Hf2TiCN2 (P3m1) was studied in PBEsol, where its bulk modulus K equals 269 GPa.

ordered ZnSe0.5Te0.5 (P3m1) was studied in LDA, where its bulk modulus K equals 61 GPa.

Within PET-MAD-S 1.6 (machine-learned potential), YScInN3 (Amm2) is found to have a bulk modulus K of 144 GPa.

Within GFN1-xTB (tight binding), rock-salt AlAs (Fm-3m) is found to have a bulk modulus K of 92 GPa. As measured, AlAs (zincblende, F-43m) has a bulk modulus of 77 GPa.

alpha-LiAlO2 (R-3m) was studied in PBE, where its bulk modulus K equals 141 GPa.

RuPt2NiAl4 (Pmmm) was studied in r2SCAN, where its bulk modulus K equals 203 GPa.

Within PET-OMat-S (machine-learned potential), RbTi2CP (P4mm) is found to have a bulk modulus K of 48 GPa.

Ca6SnGeO2 (Fm-3m) was studied in PBE, where its bulk modulus K equals 55 GPa.